Relaxed structures from a DFT study of Mo on Si's site at the perfect 60° dislocation in Si (Fd-3m)

They can include metastable forms and reference structures, such as a clean host or a free molecule. Learned potentials proposed many of the starting structures, and made any amorphous part.

The defect in the dipole's cell (MoSi575, charge +1, net moment 1 μB), relaxed in r2SCAN:
576
Lattice="18.2425 -18.9558 -1.0481 21.6862 18.9558 0.6063 0 0 15.3992" pbc="T T T"
Si 23.827 -0.41 -0.205
Si 17.63 -2.762 -0.066
Si 19.816 -16.204 0.014
Si 22.103 -15.405 0.025
Si 20.056 -6.718 0.048
Si 22.27 -5.921 0.044
Si 15.48 -3.597 0.004
Si 22.114 -3.553 -0.041
Si 24.334 -2.744 -0.023
Si 15.473 -15.432 0.072
Si 15.635 -13.081 0.138
Si 22.274 -13.035 0.072
Si 17.843 -12.25 0.09
Si 24.548 -12.271 0.11
Si 17.894 -9.89 0.107
Si 24.598 -9.875 0.106
Si 20.106 -9.083 0.081
Si 13.504 -6.828 0.146
Si 26.85 -6.646 0.114
Si 15.646 -5.949 0.086
Si 29.112 -3.302 0.111
Si 11.297 -3.179 0.143
Si 13.548 -9.145 0.178
Si 26.854 -9.075 0.163
Si 29.101 -5.758 0.174
Si 11.35 -9.872 0.348
Si 10.889 -0.931 0.331
Si 31.53 -2.61 0.37
Si 32.12 -0.266 0.442
Si 9.13 -6.147 0.482
Si 38.774 -0.426 0.52
Si 34.434 0.414 0.531
Si 6.915 -6.79 0.601
Si 9.142 -3.86 0.588
Si 34.936 2.738 0.736
Si 4.986 -2.75 0.757
Si 30.823 3.885 0.926
Si 33.044 6.78 0.892
Si 5.427 -0.413 0.972
Si 7.703 0.308 1.04
Si 1.13 0.409 0.979
Si 30.827 6.163 1.034
Si 8.398 2.617 1.133
Si 28.607 9.857 1.136
Si 10.842 3.287 1.339
Si 10.842 5.741 1.293
Si 26.474 6.752 1.286
Si 13.089 9.058 1.31
Si 26.42 9.092 1.276
Si 24.302 13.061 1.346
Si 28.694 3.162 1.371
Si 17.679 5.911 1.425
Si 24.315 5.912 1.363
Si 13.095 6.632 1.355
Si 19.891 6.707 1.421
Si 19.838 9.071 1.395
Si 15.343 9.863 1.372
Si 22.05 9.872 1.368
Si 22.096 12.232 1.394
Si 15.388 12.26 1.373
Si 17.662 13.022 1.415
Si 24.454 15.414 1.42
Si 29.259 0.853 1.486
Si 15.624 2.723 1.488
Si 22.317 2.741 1.522
Si 17.833 3.546 1.505
Si 24.479 3.555 1.455
Si 17.823 15.392 1.467
Si 20.109 16.186 1.48
Si 13.975 -0.459 1.67
Si 20.545 -0.417 1.709
Si 27.261 -0.326 1.71
Si 16.115 0.387 1.656
Si 22.727 0.404 1.718
Si 18.76 -3.567 1.875
Si 25.56 -3.497 1.937
Si 14.378 -2.808 1.924
Si 20.946 -2.762 1.862
Si 16.511 -16.24 1.976
Si 18.75 -15.403 1.95
Si 18.929 -13.041 2.004
Si 21.169 -12.239 1.997
Si 21.223 -9.87 2.005
Si 16.805 -9.093 2.039
Si 23.463 -9.08 2.02
Si 16.744 -6.741 2.012
Si 23.428 -6.698 1.981
Si 18.929 -5.927 1.965
Si 25.666 -5.884 2.017
Si 12.365 -3.905 2.047
Si 27.823 -2.639 1.986
Si 14.595 -12.251 2.076
Si 14.622 -9.916 2.1
Si 27.977 -9.922 2.107
Si 30.233 -6.619 2.129
Si 12.439 -6.186 2.124
Si 32.52 -5.877 2.248
Si 10.243 -9.158 2.31
Si 32.642 -3.488 2.289
Si 10.233 -6.859 2.369
Si 34.983 -2.76 2.356
Si 35.464 -0.425 2.443
Si 5.866 -5.968 2.549
Si 8.123 -2.954 2.548
Si 37.744 0.38 2.461
Si 31.367 0.716 2.454
Si 5.935 -3.64 2.649
Si 33.996 3.638 2.693
Si 10.842 -0.896 2.776
Si 31.793 2.989 2.799
Si 34.079 5.964 2.79
Si 2.176 -0.401 2.904
Si 4.467 0.403 2.94
Si 8.562 -0.671 2.961
Si 4.949 2.74 2.996
Si 29.722 6.847 2.993
Si 29.701 9.146 3.044
Si 7.297 3.463 3.06
Si 7.42 5.855 3.092
Si 27.569 6.026 3.218
Si 9.71 6.597 3.194
Si 11.965 9.901 3.216
Si 25.322 9.906 3.199
Si 25.351 12.241 3.246
Si 12.149 2.623 3.318
Si 14.287 5.875 3.3
Si 21.015 5.913 3.347
Si 16.522 6.691 3.337
Si 23.204 6.713 3.294
Si 16.483 9.072 3.305
Si 23.145 9.07 3.279
Si 18.721 9.859 3.32
Si 18.771 12.228 3.335
Si 21.012 13.026 3.329
Si 18.998 2.746 3.448
Si 25.555 2.777 3.403
Si 14.397 3.493 3.377
Si 21.183 3.556 3.432
Si 27.639 3.693 3.382
Si 21.183 15.387 3.393
Si 23.427 16.216 3.373
Si 12.69 0.305 3.498
Si 17.226 -0.424 3.62
Si 19.392 0.4 3.608
Si 26.112 0.477 3.632
Si 23.94 -0.402 3.655
Si 15.491 -3.6 3.849
Si 22.114 -3.557 3.808
Si 17.639 -2.766 3.79
Si 24.332 -2.747 3.828
Si 19.817 -16.202 3.864
Si 15.477 -15.431 3.918
Si 22.1 -15.399 3.873
Si 22.272 -13.032 3.921
Si 17.849 -12.252 3.941
Si 20.107 -9.085 3.93
Si 20.055 -6.72 3.894
Si 15.646 -5.954 3.941
Si 22.269 -5.924 3.893
Si 11.22 -2.996 3.857
Si 15.641 -13.076 3.982
Si 24.546 -12.269 3.957
Si 17.895 -9.89 3.957
Si 24.595 -9.876 3.954
Si 26.852 -9.079 4.013
Si 26.846 -6.653 3.968
Si 29.099 -5.773 4.03
Si 29.101 -3.324 3.983
Si 13.552 -9.177 4.057
Si 13.517 -6.867 4.051
Si 11.345 -9.896 4.203
Si 31.525 -2.66 4.216
Si 9.139 -6.094 4.321
Si 6.923 -6.749 4.447
Si 9.136 -3.796 4.413
Si 38.784 -0.433 4.376
Si 32.148 -0.345 4.355
Si 34.454 0.403 4.384
Si 5.009 -2.751 4.622
Si 34.937 2.738 4.588
Si 33.028 6.753 4.747
Si 1.117 0.413 4.823
Si 30.809 3.801 4.796
Si 5.521 -0.425 4.864
Si 30.813 6.097 4.875
Si 7.87 0.287 4.978
Si 8.429 2.623 4.994
Si 28.601 9.901 4.987
Si 10.848 5.746 5.147
Si 26.431 6.848 5.102
Si 26.401 9.161 5.111
Si 10.857 3.295 5.198
Si 24.302 5.937 5.22
Si 13.1 6.634 5.206
Si 13.091 9.059 5.162
Si 19.838 9.072 5.245
Si 15.346 9.859 5.224
Si 22.052 9.872 5.214
Si 22.097 12.234 5.243
Si 15.393 12.252 5.228
Si 24.309 13.053 5.198
Si 15.614 2.724 5.334
Si 28.729 2.978 5.328
Si 24.448 3.583 5.313
Si 17.676 5.909 5.275
Si 19.89 6.707 5.27
Si 17.666 13.015 5.266
Si 17.831 15.381 5.321
Si 24.468 15.411 5.28
Si 20.111 16.18 5.33
Si 22.302 2.748 5.37
Si 17.829 3.541 5.353
Si 13.844 -0.503 5.492
Si 20.557 -0.417 5.539
Si 16.011 0.376 5.488
Si 22.723 0.407 5.525
Si 27.265 -0.328 5.64
Si 18.764 -3.572 5.728
Si 20.947 -2.763 5.711
Si 16.517 -16.237 5.825
Si 18.756 -15.406 5.803
Si 23.42 -6.708 5.833
Si 18.935 -5.93 5.816
Si 12.293 -3.734 5.81
Si 25.545 -3.513 5.789
Si 14.381 -2.81 5.761
Si 27.793 -2.648 5.846
Si 18.93 -13.045 5.858
Si 14.604 -12.272 5.93
Si 21.169 -12.243 5.851
Si 21.22 -9.875 5.857
Si 16.808 -9.094 5.889
Si 23.459 -9.088 5.872
Si 16.751 -6.74 5.862
Si 12.391 -6.059 5.94
Si 25.655 -5.896 5.871
Si 14.636 -9.947 5.959
Si 27.976 -9.921 5.958
Si 30.234 -6.622 5.985
Si 10.246 -9.138 6.148
Si 32.522 -5.882 6.101
Si 32.646 -3.496 6.149
Si 10.225 -6.837 6.208
Si 34.989 -2.765 6.207
Si 35.48 -0.432 6.304
Si 37.756 0.38 6.316
Si 31.377 0.659 6.305
Si 5.881 -5.954 6.408
Si 8.184 -2.95 6.422
Si 29.094 0.882 6.404
Si 5.979 -3.625 6.515
Si 34.008 3.631 6.553
Si 34.084 5.956 6.639
Si 2.143 -0.399 6.742
Si 31.821 2.945 6.657
Si 4.42 0.413 6.754
Si 4.943 2.743 6.841
Si 29.712 6.861 6.817
Si 8.764 -0.725 6.918
Si 7.294 3.475 6.902
Si 7.417 5.863 6.938
Si 29.706 9.159 6.877
Si 27.507 6.181 7.032
Si 9.708 6.601 7.044
Si 27.569 3.901 7.116
Si 23.197 6.731 7.147
Si 23.143 9.083 7.133
Si 11.966 9.9 7.069
Si 25.325 9.912 7.067
Si 25.362 12.248 7.107
Si 12.154 2.592 7.178
Si 25.565 2.788 7.23
Si 14.397 3.483 7.231
Si 14.287 5.868 7.153
Si 21.014 5.915 7.198
Si 16.521 6.688 7.19
Si 16.482 9.07 7.16
Si 18.72 9.858 7.173
Si 18.768 12.228 7.192
Si 21.009 13.023 7.181
Si 21.173 15.385 7.247
Si 23.411 16.215 7.218
Si 18.994 2.746 7.298
Si 21.176 3.555 7.282
Si 17.22 -0.421 7.434
Si 12.754 0.278 7.422
Si 19.395 0.399 7.434
Si 23.822 -0.407 7.492
Si 25.96 0.436 7.456
Si 17.63 -2.762 7.633
Si 19.813 -16.208 7.723
Si 22.101 -15.408 7.729
Si 20.051 -6.725 7.748
Si 22.263 -5.929 7.744
Si 15.48 -3.597 7.704
Si 22.107 -3.564 7.658
Si 24.315 -2.743 7.674
Si 15.49 -15.436 7.774
Si 15.642 -13.084 7.84
Si 22.272 -13.039 7.775
Si 17.847 -12.252 7.792
Si 24.547 -12.275 7.812
Si 17.894 -9.893 7.808
Si 24.595 -9.88 7.807
Si 20.104 -9.088 7.781
Si 13.504 -6.829 7.845
Si 26.844 -6.654 7.818
Si 15.646 -5.949 7.786
Si 29.096 -3.313 7.831
Si 11.299 -3.175 7.843
Si 13.547 -9.147 7.876
Si 26.851 -9.08 7.864
Si 29.097 -5.766 7.882
Si 11.348 -9.875 8.043
Si 10.891 -0.927 8.029
Si 31.531 -2.643 8.066
Si 9.13 -6.139 8.182
Si 32.207 -0.337 8.224
Si 6.915 -6.778 8.303
Si 9.144 -3.854 8.288
Si 38.76 -0.426 8.257
Si 34.483 0.393 8.255
Si 34.962 2.725 8.435
Si 4.986 -2.749 8.459
Si 30.796 3.854 8.605
Si 33.035 6.776 8.583
Si 5.425 -0.413 8.673
Si 7.702 0.308 8.74
Si 1.121 0.406 8.697
Si 30.82 6.138 8.697
Si 8.397 2.617 8.833
Si 28.598 9.873 8.837
Si 29.032 0.935 8.853
Si 28.636 3.185 9.02
Si 10.842 3.287 9.039
Si 10.843 5.741 8.993
Si 26.424 6.838 8.993
Si 13.091 9.056 9.012
Si 26.396 9.15 8.989
Si 24.303 13.059 9.047
Si 24.449 3.586 9.136
Si 17.68 5.912 9.127
Si 24.292 5.938 9.069
Si 13.097 6.631 9.055
Si 19.892 6.709 9.121
Si 19.839 9.072 9.097
Si 15.345 9.864 9.079
Si 22.05 9.874 9.069
Si 22.096 12.234 9.095
Si 15.388 12.261 9.09
Si 17.663 13.022 9.124
Si 24.454 15.412 9.122
Si 15.627 2.724 9.189
Si 22.303 2.748 9.22
Si 17.836 3.546 9.207
Si 17.82 15.392 9.189
Si 20.106 16.185 9.19
Si 13.979 -0.458 9.37
Si 20.527 -0.417 9.405
Si 27.175 -0.305 9.401
Si 16.119 0.387 9.355
Si 22.697 0.405 9.399
Si 18.758 -3.571 9.575
Si 25.544 -3.501 9.631
Si 14.38 -2.807 9.624
Si 20.941 -2.763 9.559
Si 16.5 -16.243 9.692
Si 18.743 -15.406 9.659
Si 18.925 -13.045 9.709
Si 21.165 -12.243 9.7
Si 21.22 -9.874 9.706
Si 16.8 -9.099 9.738
Si 23.458 -9.084 9.721
Si 16.741 -6.746 9.711
Si 23.421 -6.704 9.681
Si 18.925 -5.93 9.665
Si 25.655 -5.887 9.717
Si 12.366 -3.904 9.746
Si 27.784 -2.614 9.684
Si 14.583 -12.262 9.771
Si 14.616 -9.925 9.797
Si 27.976 -9.924 9.809
Si 30.23 -6.625 9.833
Si 12.44 -6.186 9.823
Si 10.244 -9.157 10.005
Si 32.511 -5.864 9.962
Si 32.614 -3.468 10.022
Si 31.121 0.7 10.035
Si 10.234 -6.858 10.067
Si 34.959 -2.751 10.072
Si 8.124 -2.952 10.248
Si 35.395 -0.411 10.225
Si 37.7 0.381 10.2
Si 5.866 -5.965 10.253
Si 5.937 -3.638 10.351
Si 31.786 2.92 10.438
Si 33.979 3.611 10.371
Si 10.844 -0.896 10.475
Si 34.066 5.941 10.473
Si 2.179 -0.404 10.612
Si 4.469 0.402 10.644
Si 8.565 -0.67 10.661
Si 4.95 2.739 10.7
Si 29.723 6.84 10.662
Si 29.704 9.142 10.731
Si 7.298 3.462 10.761
Si 7.42 5.853 10.793
Si 27.545 6.096 10.891
Si 9.71 6.596 10.895
Si 11.965 9.898 10.917
Si 25.314 9.926 10.921
Si 12.151 2.622 11.019
Si 27.608 3.783 11.024
Si 14.289 5.874 11.001
Si 16.523 6.69 11.04
Si 23.196 6.724 11.002
Si 16.484 9.07 11.01
Si 23.14 9.079 10.988
Si 18.723 9.858 11.024
Si 18.773 12.226 11.042
Si 25.348 12.255 10.96
Si 21.014 13.024 11.033
Si 25.55 2.791 11.063
Si 14.399 3.492 11.078
Si 21.184 3.559 11.134
Si 21.012 5.916 11.053
Si 21.184 15.385 11.1
Si 23.428 16.213 11.077
Si 12.692 0.304 11.198
Si 19 2.746 11.155
Si 17.226 -0.425 11.324
Si 23.893 -0.398 11.338
Si 19.391 0.399 11.311
Si 26.044 0.474 11.299
Si 15.49 -3.604 11.55
Si 22.112 -3.557 11.505
Si 17.638 -2.769 11.491
Si 24.325 -2.737 11.523
Si 19.815 -16.203 11.568
Si 15.439 -15.438 11.622
Si 22.099 -15.398 11.575
Si 22.271 -13.032 11.622
Si 17.835 -12.257 11.641
Si 20.102 -9.088 11.63
Si 20.053 -6.722 11.594
Si 15.643 -5.959 11.641
Si 22.266 -5.924 11.592
Si 11.221 -2.997 11.556
Si 15.622 -13.083 11.682
Si 24.545 -12.269 11.658
Si 17.889 -9.895 11.657
Si 24.594 -9.876 11.654
Si 26.848 -9.078 11.713
Si 13.513 -6.875 11.75
Si 26.839 -6.653 11.665
Si 29.087 -5.774 11.725
Si 29.081 -3.329 11.664
Si 13.545 -9.187 11.755
Si 11.338 -9.913 11.895
Si 31.457 -2.595 11.925
Si 9.14 -6.097 12.02
Si 6.926 -6.756 12.146
Si 9.136 -3.798 12.113
Si 38.779 -0.431 12.086
Si 31.782 -0.209 12.132
Si 34.234 0.431 12.122
Si 5.012 -2.752 12.324
Si 34.886 2.73 12.293
Si 30.841 3.755 12.437
Si 33.019 6.731 12.433
Si 1.114 0.413 12.528
Si 30.805 6.061 12.534
Si 5.53 -0.426 12.564
Si 7.875 0.287 12.678
Si 8.432 2.623 12.694
Si 28.609 9.889 12.682
Si 28.77 2.844 12.803
Si 10.849 5.745 12.847
Si 26.436 6.845 12.803
Si 26.406 9.163 12.827
Si 10.857 3.295 12.898
Si 24.306 5.938 12.923
Si 13.1 6.633 12.906
Si 13.091 9.058 12.862
Si 19.838 9.069 12.949
Si 15.344 9.862 12.926
Si 22.051 9.872 12.921
Si 22.098 12.233 12.948
Si 15.39 12.257 12.932
Si 24.309 13.056 12.91
Si 15.614 2.722 13.036
Si 24.471 3.583 12.987
Si 17.676 5.906 12.978
Si 19.89 6.704 12.975
Si 17.663 13.018 12.968
Si 17.821 15.385 13.026
Si 24.471 15.412 12.986
Si 20.106 16.182 13.032
Si 22.316 2.756 13.074
Si 17.83 3.539 13.057
Si 13.844 -0.505 13.194
Si 27.295 -0.266 13.204
Si 16.012 0.375 13.191
Si 22.723 0.414 13.222
Si 20.557 -0.415 13.251
Si 18.764 -3.572 13.429
Si 20.949 -2.762 13.41
Si 16.498 -16.236 13.522
Si 18.743 -15.405 13.5
Si 21.167 -12.24 13.549
Si 23.428 -6.694 13.531
Si 18.933 -5.931 13.515
Si 12.292 -3.738 13.51
Si 25.563 -3.474 13.48
Si 14.38 -2.813 13.461
Si 27.814 -2.588 13.519
Si 18.925 -13.043 13.556
Si 14.58 -12.284 13.629
Si 21.222 -9.869 13.556
Si 16.8 -9.1 13.588
Si 23.462 -9.078 13.571
Si 16.748 -6.744 13.562
Si 12.39 -6.064 13.639
Si 25.665 -5.871 13.569
Si 14.626 -9.956 13.658
Si 27.976 -9.919 13.656
Si 30.231 -6.619 13.677
Si 10.251 -9.149 13.845
Si 32.513 -5.86 13.795
Si 32.619 -3.462 13.835
Si 10.224 -6.844 13.906
Si 34.968 -2.748 13.9
Si 35.41 -0.405 13.973
Si 37.715 0.386 14.003
Si 5.884 -5.961 14.107
Si 8.185 -2.953 14.122
Si 5.981 -3.63 14.215
Si 30.799 0.759 14.173
Si 33.941 3.606 14.255
Si 34.055 5.934 14.338
Si 2.157 -0.398 14.435
Si 31.737 2.92 14.375
Si 4.429 0.414 14.45
Si 4.947 2.744 14.539
Si 29.769 6.838 14.503
Si 8.765 -0.728 14.619
Si 7.297 3.477 14.601
Si 7.419 5.864 14.637
Si 29.711 9.145 14.572
Mo 28.302 1.415 14.726
Si 27.579 6.137 14.687
Si 9.709 6.603 14.743
Si 27.613 3.823 14.827
Si 23.146 9.077 14.837
Si 11.965 9.903 14.766
Si 25.331 9.9 14.779
Si 25.366 12.241 14.815
Si 12.152 2.591 14.877
Si 25.574 2.767 14.913
Si 14.394 3.481 14.931
Si 14.284 5.867 14.853
Si 21.018 5.912 14.903
Si 16.518 6.686 14.889
Si 23.205 6.722 14.852
Si 16.48 9.067 14.857
Si 18.718 9.856 14.872
Si 18.769 12.224 14.888
Si 21.008 13.022 14.881
Si 21.176 15.383 14.943
Si 23.413 16.218 14.917
Si 18.999 2.745 15.001
Si 21.185 3.552 14.986
Si 17.221 -0.421 15.138
Si 12.752 0.276 15.122
Si 19.398 0.399 15.142
Si 26.002 0.366 15.12
